Computed values

| formula | symmetry | system | method | remark | result |
|---|---|---|---|---|---|
| Au₇AgIn₂Sn₂ | C2/m, No. 12 | Al atom occupying a Sn lattice site (AlSn), 1 in 4 | PBEsol | - | substitution energy 0.24 eV |
| B2 IrAl | - | Au atom occupying an Al lattice site (AuAl), 1 in 16 | r2SCAN | - | lattice constant a 3.007 Å; mean distance from the doped site to its 8 nearest neighbours 2.694 Å; change in volume per atom 1.364 % |
| PbFCl-type NdSeF | - | (100)-oriented surface, 4.0 Å film | TM | - | electron affinity 4.78 eV |
| InNbO₄ | P2/c, No. 13 | Sr atom occupying a Nb lattice site (SrNb), 1 in 4 | r2SCAN | - | substitution energy 8.60 eV |
| Fe₂Ge | I4/mmm, No. 139 | (100)-oriented surface, 7.6 Å film | HSE06 | doubtful: it includes the strain energy of another functional's geometry | surface energy 1.41 J/m2 |
| MgLaSc2Pd4 | R-3m | (11-20) surface, 9.1 Å film | r2SCAN | - | mean distance to the nearest neighbour 2.716 Å; distance between the film's outermost nuclei 7.051 Å; shortest distance between two atoms 2.643 Å |
| Pd2Ni2AsP | P4mm | - | HSEsol | - | volume 12.9 Å³/atom |
| BaCa₃Se₄ | P4/mmm, No. 123 | (110)-oriented surface, 12.2 Å film | EV93 | - | ionization energy 4.04 eV |
| Fe8Pt | I4/mmm | (100) surface, 17.1 Å film | HSE06 | - | density of states within about 0.2 eV of the Fermi level 0.354 states/eV per atom; spin polarisation near the Fermi level -42.22 %; largest spin moment on one atom 3.339 μB |
| Mg8YAg4 | C2/m | Cd substituting for Mg (12-fold site), 1 in 16 | r2SCAN | - | lattice constant a 11.20 Å; lattice constant b 9.760 Å; lattice constant c 5.626 Å; mean distance from the doped site to its 12 nearest neighbours 3.061 Å; change in volume per atom -0.190 % |
| RbBeCl₃ | C2/m, No. 12 | Ba atom occupying a Rb lattice site (BaRb), 1 in 6 | r²SCAN+D4 | - | theoretical widest gap near the Fermi level 5.681 eV; theoretical gap between filled and empty levels 0.231 eV |
| PuOF | P4/nmm, No. 129 | (100)-oriented surface, 9.8 Å film | r2SCAN | - | net moment 1.67 μB/atom |
| BaZn₂Sb₂ | P3̄m1, No. 164 | (112̄0)-oriented surface, 9.1 Å film | HSE06 | - | theoretical smallest direct gap 1.413 eV |
| In₃GaAl₃P₇ | R3m, No. 160 | Hg atom occupying an In lattice site (HgIn) (site 1 of 3), 1 in 9 | PBEsol | doubtful: it relaxed to a cell whose proportions differ from the given one's by over 8% | substitution energy 1.19 eV |
| Th₂Pd₂In | P4/mbm, No. 127 | (100)-oriented surface, 3.9 Å film | HSE03 | - | density of states within about 0.2 eV of the Fermi level 1.082 states/eV per atom |
| Y₂Ni₆B | - | (111)-cut slab, about 9 Å thick (on the ordered crystal's own axes), with Er for the outermost Y | PBEsol | - | net moment 0.30 μB/atom |